First-principles data

Formula; Space group; System; Functional; Remark; Result
C28H10F10; P-1; -; r²SCAN+rVV10; -; "number of 2p electrons per carbon atom in filled states 2.6; C 2p-band center vs. VBM (occupied states) -5.24 eV; number of 1s electrons per hydrogen atom in filled states 0.7; H 1s-band center vs. VBM (occupied states) -5.93 eV; number of 2p electrons per fluorine atom in filled states 5.1; F 2p-band center vs. VBM (occupied states) -6.87 eV"
Mg-Ag-Ga compound Mg4Ag3Ga5; P-1; -; r2SCAN; -; "mean Mg Bader volume 7.1 Å³; mean Ag Bader volume 24.5 Å³; mean Ga Bader volume 24.1 Å³"
Nb-Mn-Al compound Nb4Mn5Al; P4/mmm; -; r2SCAN; -; "magnetisation μ0M 0.47 T; spin polarization at EF 22 %"
Sr-Pd-Al compound Sr3Pd2Al4; C2/m; -; r2SCAN; -; heat of formation -0.52 eV atom⁻¹
Ti-Rh-Pt-Cu compound TiRhPtCu; F-43m; -; r2SCAN; -; heat of formation -0.69 eV atom⁻¹
palladium gallium phosphide Pd6Ga2P; P-62m; -; r2SCAN; -; "principal component of the electric field gradient at the gallium site 5.71 ×10²¹ V/m²; EFG asymmetry (Ga) 0.00; magnitude of the Ga quadrupole coupling constant 23.6 MHz; maximum gallium nuclear quadrupole resonance (NQR) frequency 11.8 MHz; principal component of the electric field gradient at the phosphorus site -0.52 ×10²¹ V/m²; EFG asymmetry (P) 0.00"
C20H22N8Pd; P-1; -; r²SCAN with spin–orbit coupling; -; "magnitude of the valence-band spin splitting 0.00 meV; VB spin-splitting coefficient α 0.00 eV Å; CB spin splitting 0.00 meV; spin-splitting coefficient α for conduction electrons 0.00 eV Å"
La3ScAu2; Ibam; -; r2SCAN; -; "interband contribution to ε2 at 3 eV 8.4; interband contribution to ε2 at 5 eV 5.4"
ordered InTe0.5S2.5; P1; -; r²SCAN+rVV10; -; "electron effective mass for density of states calculations 1.6 m_e; effective density of states in the conduction band at 300 K 4.9e+19 cm^-3; gap to the next-higher conduction band 0.33 eV; effective mass of holes 2.9 m_e; mdh* 7.2 m_e; effective density of states for holes at T = 300 K 4.8e+20 cm^-3"
Mg-Zr-Ir compound MgZrIr2; Fm-3m; -; r2SCAN; -; heat of formation -0.84 eV atom⁻¹
NaTaTeO6; P-31c; -; r2SCAN; -; "electron mass m* in the basal (ab) plane 0.56 m_e; electron mass parallel to the c-axis 7.2 m_e"
Hf-Ni-Cu-Zn compound Hf3Ni2CuZn3; P-62m; -; r2SCAN; -; "Cu–Zn nearest-neighbor distance 2.45 Å; Ni–Zn nearest-neighbor distance 2.58 Å; Hf–Ni nearest-neighbor distance 2.66 Å"
yttrium hafnium tantalum nitride Y2HfTaN4; P2/m; -; r2SCAN; -; "average Y Bader charge 1.77 e; average Hf Bader charge 2.17 e; average Ta Bader charge 2.10 e; average N Bader charge -1.95 e"
Ca-Sc-Au-Zn compound CaScAuZn; P4mm; -; r2SCAN; -; "principal component of the electric field gradient at the calcium site -1.61 ×10²¹ V/m²; EFG asymmetry (Ca) 0.00; magnitude of the Ca quadrupole coupling constant 1.59 MHz; maximum calcium nuclear quadrupole resonance (NQR) frequency 0.341 MHz; principal component of the electric field gradient at the scandium site 1.50 ×10²¹ V/m²; EFG asymmetry (Sc) 0.00"
C22H13F; P2_1; -; r²SCAN+rVV10; -; "mean C Bader volume 10.6 Å³; mean H Bader volume 6.3 Å³; mean F Bader volume 14.8 Å³"
Rb2U2Se5; Cmce; -; r²SCAN+rVV10; -; volume per atom 29.1 Å^3/atom
V3Mn4Si; R-3m; -; r2SCAN; metallic, and in good metals electrons carry most of the heat; "Pugh's ratio B/G 1.28; compressional wave velocity 6.10 km/s; sound velocity vT (shear mode) 3.77 km/s; Debye velocity 4.16 km/s; θ_Debye 525 K; minimum lattice contribution to the thermal conductivity 1.4 W/m-K"
Y-Pd-Ag compound Y3Pd2Ag3; P-62m; -; r2SCAN; -; DOS at the Fermi level 0.69 per eV per atom
tin bismuth arsenide SnBiAs; C2/m; 119Sn Mössbauer spectrum; r²SCAN+rVV10; -; "tin isomer shift referenced to SnO2 or CaSnO3 2.31 mm/s; ΔEQ(Sn) 0.10 mm/s; principal component of the electric field gradient at the tin site -1.12 ×10²¹ V/m²; EFG asymmetry (Sn) 0.61"
Ta5Ga3; I4/mcm; -; r2SCAN; -; "number of 5d electrons per tantalum atom in filled states 4.0; mean energy of the filled tantalum 5d states measured from the Fermi level -2.14 eV; number of 4s electrons per gallium atom in filled states 1.0; mean energy of the filled gallium 4s states measured from the Fermi level -7.34 eV; number of 4p electrons per gallium atom in filled states 2.4; mean energy of the filled gallium 4p states measured from the Fermi level -3.16 eV"
C8H10N2O7S; P-1; -; HSE06; -; "theoretical smallest direct gap 4.17 eV; theoretical Eg^SOC 4.17 eV"
Sr-Pd-Bi compound SrPd4Bi2; P4_2/mnm; -; r2SCAN; -; "partial DOS of Sr 4d states at EF per eV and Sr atom 0.29; partial DOS of Pd 4d states at EF per eV and Pd atom 0.32; partial DOS of Bi 6s states at EF per eV and Bi atom 0.017; partial DOS of Bi 6p states at EF per eV and Bi atom 0.54"
La-Np-Sn compound LaNpSn6; P4/mmm; -; r2SCAN; -; heat of formation -0.47 eV atom⁻¹
LaNi4Zn2; I4/mmm; -; r2SCAN; -; heat of formation -0.21 eV atom⁻¹
ordered MgHf0.5Ti0.5Rh2; P4/mmm; -; r2SCAN; -; (ρλ)_max (worst transport axis) 40.1 ×10⁻¹⁶ Ω m²
La3Pd6Cu2; Im-3m; -; r2SCAN; -; "Pd–Cu nearest-neighbor distance 2.64 Å; La–Pd nearest-neighbor distance 2.98 Å"
barium titanium oxide Ba2Ti2O5; Pmmm; -; r²SCAN+U; -; DOS at the Fermi level 0.14 per eV per atom
Ba-Rh-Cu compound Ba3Rh4Cu2; C2/m; -; r2SCAN; -; "relative change in magnetic moment per unit volumetric strain, (dM/M)/(dV/V) 3.45; incompressibility K 67.0 GPa"
CdCr2(P2O7)2; P-1; -; r²SCAN+U; -; "average Cd Bader charge 1.46 e; average Cr Bader charge 2.01 e; average P Bader charge 3.90 e; average O Bader charge -1.50 e"
GdYW2Si2C; Cm; -; r2SCAN; -; "average Gd Bader charge 1.56 e; average Y Bader charge 1.72 e; average W Bader charge 0.26 e; average Si Bader charge -1.02 e; average C Bader charge -1.77 e"
CsRbAuAs; Ama2; -; r²SCAN+rVV10; -; heat of formation -0.60 eV atom⁻¹
BaCuZnSi2; I-4m2; -; r2SCAN; -; "partial DOS of Ba 5d states at EF per eV and Ba atom 0.35; partial DOS of Cu 3d states at EF per eV and Cu atom 0.13; partial DOS of Zn 3d states at EF per eV and Zn atom 0.015; partial DOS of Si 3p states at EF per eV and Si atom 0.41"